tetragonal Ni5ZrAs [P4/mmm, tetragonal]; RPA@r²SCAN; formation energy: -0.3 eV per atom
orthorhombic C2H6Br5SeTa [Cmc21, orthorhombic]; rVV10; formation energy: -0.6 eV per atom
triclinic TiAg2BaTeS2Se [P1, triclinic]; MS1; formation energy: -1.0 eV per atom
orthorhombic Ca2Cu4SiGeS8 [Amm2, orthorhombic]; DFT (LDA) (remark: doubtful: it includes the strain energy of another functional's geometry); formation energy: -1.0 eV per atom